DFT results

Calculations on the gas-phase silylation WH2Cp2 + SiH4 → WH2(SiH3)Cp + CpH with ωB97X-D3(BJ) (remark: a ground state's spin is unsure) yield a length of the newly formed W–Si bond in the first product of 2.53 Å, a Mayer bond order between the newly bonded W and Si atoms in the first product of 0.97 and a first product's Hirshfeld charge on tungsten of 0.27 e. Calculations on the gas-phase silylation reaction WCl5 + SiH4 → W(SiH3)Cl4 + HCl with ωB97X-D3(BJ) yield a length of the newly formed W–Si bond in the first product of 2.54 Å, a Mayer bond order between the newly bonded W and Si atoms in the first product of 0.95, a first product's Hirshfeld charge on tungsten of 0.41 e, a distance between the newly bonded H and Cl atoms in the second product of 1.28 Å and a Mayer bond order of the new H-Cl bond in the second product of 0.99.